r2SCAN+rVV10 predicts that the (0001) surface of trigonal Y₂Te₂Se (P3̄m1) has a valence band maximum below the vacuum level of 6.2 eV.

DFT (r2SCAN) gives the (011) surface of monoclinic CaMo₅O₈ (P2₁/c) a valence band maximum below the vacuum level of 3.8 eV.

DFT (r2SCAN) predicts that the (110) surface of triclinic magnesium metavanadate (MgV₂O₆) (P1̄) has a valence band maximum below the vacuum level of 8.6 eV.

r2SCAN+rVV10 predicts that the (0001) surface of BiCuP2Se6 (P-31c) has a valence band maximum below the vacuum level of 5.2 eV.